Calculated properties

[vdW-DF] orthorhombic Ta3PbC [Cmcm]: calculated band gap = 0.00 eV